At the DD-RSH-CAM level, a N vacancy (VN) in Be2PN3 [Cmc21, #36] (Wyckoff 8b, (x, y, z) = (0.16, 0.17, 0.38)) (remark: further charges may be stable) shows a (+3/+2) defect level above the top of the valence band of 1.13 eV, a (+3/+2) defect level below the bottom of the conduction band of 6.19 eV, a (+2/+1) defect level above the top of the valence band of 1.40 eV, a (+2/+1) defect level below the bottom of the conduction band of 5.92 eV, a (+1/-1) defect level above the top of the valence band of 5.26 eV and a (+1/-1) defect level below the bottom of the conduction band of 2.06 eV. According to r²SCAN with HSE06 band edges, F on the O site (FO) in MgGeTeO6 [P-31c, #163] has a no. of unpaired electrons for defect charge +1 of 0.00, a no. of unpaired electrons for defect charge 0 of 1 and a no. of unpaired electrons for defect charge -1 of 0.00. At the r²SCAN+rVV10 level, a (1 0 1)-oriented surface of Ca4Sb2S [I-42d, #122] (top layer a half layer of Sb, then Ca, from the bulk band edges) shows an E_vac − E_VBM of 3.89 eV. At the r2SCAN level, the (111) surface of Ba4InNbO8 [Cmmm] (ending in O over 2 Ba) shows a perpendicular relaxation of the outermost oxygen atoms away from the slab's central plane of -0.06 Å.